## PtRuNiTi (space group Pmmm)
DFT (r2SCAN) results
absolute value of the nuclear quadrupole coupling constant of nickel: 3.86 MHz
max. NQR freq. (Ni): 1.93 MHz
V_zz at the Ru nucleus: -6.15 ×10²¹ V/m²
EFG asymmetry parameter η at the Ru site: 0.82
absolute value of the nuclear quadrupole coupling constant of ruthenium: 68.4 MHz
max. NQR freq. (Ru): 18.6 MHz

## ScNbSi2 (space group P2/c)
DFT (r2SCAN) results
absolute value of the nuclear quadrupole coupling constant of niobium: 17.2 MHz
max. NQR freq. (Nb): 2.85 MHz

## C14H11NO3S (space group P-1)
r2SCAN+rVV10 results
absolute value of the nuclear quadrupole coupling constant of sulfur: 26.1 MHz
max. NQR freq. (S): 13.4 MHz

## Zn2Cu2Ti2Zr (space group C2/m)
DFT (r2SCAN) results
absolute value of the nuclear quadrupole coupling constant of titanium: 3.49 MHz
max. NQR freq. (Ti): 0.670 MHz
V_zz at the Cu nucleus: -1.72 ×10²¹ V/m²
EFG asymmetry parameter η at the Cu site: 0.77
absolute value of the nuclear quadrupole coupling constant of copper: 9.15 MHz
max. NQR freq. (Cu): 5.01 MHz

## UZnSrO5 (space group C2/c)
DFT (r2SCAN) results
absolute value of the nuclear quadrupole coupling constant of zinc: 11.5 MHz
max. NQR freq. (Zn): 3.43 MHz
V_zz at the U nucleus: -24.3 ×10²¹ V/m²
EFG asymmetry parameter η at the U site: 0.85

## Ba6PdPt2 (space group P-31m)
r2SCAN+rVV10 results
absolute value of the nuclear quadrupole coupling constant of palladium: 14.6 MHz
max. NQR freq. (Pd): 4.38 MHz

## Sc2Ni6B (space group R-3m)
DFT (r2SCAN) results
absolute value of the nuclear quadrupole coupling constant of nickel: 6.40 MHz
max. NQR freq. (Ni): 3.39 MHz
V_zz at the B nucleus: -0.26 ×10²¹ V/m²
EFG asymmetry parameter η at the B site: 0.00
absolute value of the nuclear quadrupole coupling constant of boron: 0.252 MHz
max. NQR freq. (B): 0.126 MHz

## BiPd2Sb (space group P-6m2)
DFT (r2SCAN) results
absolute value of the nuclear quadrupole coupling constant of bismuth: 134 MHz
max. NQR freq. (Bi): 22.3 MHz
V_zz at the Sb nucleus: 2.43 ×10²¹ V/m²
EFG asymmetry parameter η at the Sb site: 0.00
absolute value of the nuclear quadrupole coupling constant of antimony: 32.0 MHz
max. NQR freq. (Sb): 9.59 MHz

## Al2ZnAu4Cu (space group R-3m)
DFT (r2SCAN) results
absolute value of the nuclear quadrupole coupling constant of zinc: 0.183 MHz
max. NQR freq. (Zn): 0.055 MHz
V_zz at the Al nucleus: 0.14 ×10²¹ V/m²
EFG asymmetry parameter η at the Al site: 0.00
absolute value of the nuclear quadrupole coupling constant of aluminum: 0.490 MHz
max. NQR freq. (Al): 0.147 MHz

## K2MoO2(PO4) (space group Fmm2)
r2SCAN+U results
absolute value of the nuclear quadrupole coupling constant of molybdenum: 5.57 MHz
max. NQR freq. (Mo): 1.64 MHz
V_zz at the P nucleus: -0.49 ×10²¹ V/m²
EFG asymmetry parameter η at the P site: 0.87

## InK2Rb3Cl6 (space group C2/m)
r2SCAN+rVV10 results
absolute value of the nuclear quadrupole coupling constant of indium: 11.8 MHz
max. NQR freq. (In): 1.89 MHz

## Al4Mg8La (space group I4/mmm)
DFT (r2SCAN) results
absolute value of the nuclear quadrupole coupling constant of aluminum: 2.55 MHz
max. NQR freq. (Al): 0.739 MHz

## stannite SnMgCu2S4
DFT (r2SCAN) results
absolute value of the nuclear quadrupole coupling constant of magnesium: 1.03 MHz
max. NQR freq. (Mg): 0.308 MHz
V_zz at the Sn nucleus: 0.25 ×10²¹ V/m²
EFG asymmetry parameter η at the Sn site: 0.00
V_zz at the S nucleus: 11.7 ×10²¹ V/m²
EFG asymmetry parameter η at the S site: 0.16

## CuPd6Sr2Si (space group C2/m)
DFT (r2SCAN) results
absolute value of the nuclear quadrupole coupling constant of copper: 21.8 MHz
max. NQR freq. (Cu): 11.1 MHz
V_zz at the Si nucleus: -4.52 ×10²¹ V/m²
EFG asymmetry parameter η at the Si site: 0.07

## GaCrV (space group C2/m)
DFT (r2SCAN) results
absolute value of the nuclear quadrupole coupling constant of chromium: 4.10 MHz
max. NQR freq. (Cr): 2.29 MHz
V_zz at the Ga nucleus: 5.63 ×10²¹ V/m²
EFG asymmetry parameter η at the Ga site: 0.00
absolute value of the nuclear quadrupole coupling constant of gallium: 23.3 MHz
max. NQR freq. (Ga): 11.6 MHz

## InAu2Mg2Sr (space group P-3m1)
DFT (r2SCAN) results
absolute value of the nuclear quadrupole coupling constant of magnesium: 7.47 MHz
max. NQR freq. (Mg): 2.24 MHz

## TiGeVO6 (space group P42nm)
r2SCAN+U results
absolute value of the nuclear quadrupole coupling constant of germanium: 7.57 MHz
max. NQR freq. (Ge): 1.26 MHz
V_zz at the V nucleus: 8.48 ×10²¹ V/m²
EFG asymmetry parameter η at the V site: 0.11
absolute value of the nuclear quadrupole coupling constant of vanadium: 10.7 MHz
max. NQR freq. (V): 2.28 MHz

## CuNi2Hf2 (space group P4/mbm)
DFT (r2SCAN) results
absolute value of the nuclear quadrupole coupling constant of nickel: 25.9 MHz
max. NQR freq. (Ni): 13.0 MHz
V_zz at the Cu nucleus: 3.59 ×10²¹ V/m²
EFG asymmetry parameter η at the Cu site: 0.00
absolute value of the nuclear quadrupole coupling constant of copper: 19.1 MHz
max. NQR freq. (Cu): 9.56 MHz

## Sr2InReO6 (space group P21/c)
DFT (r2SCAN) results
absolute value of the nuclear quadrupole coupling constant of indium: 102 MHz
max. NQR freq. (In): 16.9 MHz
V_zz at the Re nucleus: -17.3 ×10²¹ V/m²
EFG asymmetry parameter η at the Re site: 0.22
absolute value of the nuclear quadrupole coupling constant of rhenium: 810 MHz
max. NQR freq. (Re): 241 MHz

## VRuAg2 (space group P4/nmm)
DFT (r2SCAN) results
absolute value of the nuclear quadrupole coupling constant of ruthenium: 46.5 MHz
max. NQR freq. (Ru): 14.0 MHz

## Zr2CuNaF11 (space group P-1)
r2SCAN+U results
absolute value of the nuclear quadrupole coupling constant of copper: 135 MHz
max. NQR freq. (Cu): 68.6 MHz
V_zz at the Zr nucleus: 6.52 ×10²¹ V/m²
EFG asymmetry parameter η at the Zr site: 0.46
absolute value of the nuclear quadrupole coupling constant of zirconium: 27.7 MHz
max. NQR freq. (Zr): 8.02 MHz

## CuEuP (space group P63/mmc)
DFT (r2SCAN) results
absolute value of the nuclear quadrupole coupling constant of copper: 49.7 MHz
max. NQR freq. (Cu): 24.8 MHz
V_zz at the P nucleus: -1.84 ×10²¹ V/m²
EFG asymmetry parameter η at the P site: 0.00

## Sr2MgAu3As4 (space group P-4m2)
DFT (r2SCAN) results
absolute value of the nuclear quadrupole coupling constant of magnesium: 1.68 MHz
max. NQR freq. (Mg): 0.505 MHz

## C17H7BrMnNO4 (space group P-1)
r2SCAN+rVV10 results
absolute value of the nuclear quadrupole coupling constant of manganese: 45.2 MHz
max. NQR freq. (Mn): 12.4 MHz
V_zz at the Br nucleus: 74.7 ×10²¹ V/m²
EFG asymmetry parameter η at the Br site: 0.08
absolute value of the nuclear quadrupole coupling constant of bromine: 557 MHz
max. NQR freq. (Br): 279 MHz

## Cu3Mg (space group P63/mmc)
DFT (r2SCAN) results
absolute value of the nuclear quadrupole coupling constant of copper: 5.82 MHz
max. NQR freq. (Cu): 2.98 MHz

## CoZnLa2O6 (space group R-3)
r2SCAN+U results
absolute value of the nuclear quadrupole coupling constant of zinc: 2.19 MHz
max. NQR freq. (Zn): 0.658 MHz
V_zz at the Co nucleus: 14.2 ×10²¹ V/m²
EFG asymmetry parameter η at the Co site: 0.00
absolute value of the nuclear quadrupole coupling constant of cobalt: 144 MHz
max. NQR freq. (Co): 30.9 MHz

## PuBa2O3N (space group Immm)
DFT (r2SCAN) results
absolute value of the nuclear quadrupole coupling constant of nitrogen: 1.20 MHz
max. NQR freq. (N): 1.09 MHz

## PuCsH2Br8 (space group P-1)
r2SCAN+rVV10 results
absolute value of the nuclear quadrupole coupling constant of hydrogen: 0.120 MHz
max. NQR freq. (H): 0.091 MHz

## NbCuK2S4 (space group Fddd)
r2SCAN+rVV10 results
absolute value of the nuclear quadrupole coupling constant of copper: 9.73 MHz
max. NQR freq. (Cu): 4.94 MHz
V_zz at the Nb nucleus: -6.80 ×10²¹ V/m²
EFG asymmetry parameter η at the Nb site: 0.22
absolute value of the nuclear quadrupole coupling constant of niobium: 52.6 MHz
max. NQR freq. (Nb): 8.73 MHz

## CrMnCa2N4 (space group Pmmn)
DFT (r2SCAN) results
absolute value of the nuclear quadrupole coupling constant of manganese: 34.5 MHz
max. NQR freq. (Mn): 10.2 MHz
V_zz at the Cr nucleus: -4.49 ×10²¹ V/m²
EFG asymmetry parameter η at the Cr site: 0.01
absolute value of the nuclear quadrupole coupling constant of chromium: 16.3 MHz
max. NQR freq. (Cr): 8.15 MHz

## MgCrVP2O10H2 (space group P-1)
r2SCAN+U results
absolute value of the nuclear quadrupole coupling constant of chromium: 4.38 MHz
max. NQR freq. (Cr): 2.50 MHz
V_zz at the V nucleus: -8.12 ×10²¹ V/m²
EFG asymmetry parameter η at the V site: 0.34
absolute value of the nuclear quadrupole coupling constant of vanadium: 10.2 MHz
max. NQR freq. (V): 2.16 MHz

## PuSrKBr6 (space group P-31c)
r2SCAN+U results
absolute value of the nuclear quadrupole coupling constant of strontium: 11.7 MHz
max. NQR freq. (Sr): 1.96 MHz
V_zz at the Br nucleus: -8.22 ×10²¹ V/m²
EFG asymmetry parameter η at the Br site: 0.80
absolute value of the nuclear quadrupole coupling constant of bromine: 61.3 MHz
max. NQR freq. (Br): 33.8 MHz